According to vdW-DF-cx, orthorhombic ordered MnCl0.5I2.5 (Amm2, #38) has a magnetization M of 1.0 Bohr magnetons per atom.
At the hybrid DFT (HSE06) level, neutral Va_Pd in tetragonal Pd2 V3 (I4/mmm, #139) (supercell of 25 atoms) shows a DOS within ~0.4 eV of EF of 0.636 states/eV per atom.
According to hybrid DFT (HSE06), a (001)-oriented triclinic F3 In1 Li1 surface (P-1, #2) (13.2 Å slab) has a theoretical band gap of 0.0 eV.
According to HISS, the (110) surface of Ta5Mn4Fe (P4/mmm) (4.3 Å film) (remark: doubtful) has a work function φ of 4.6 eV.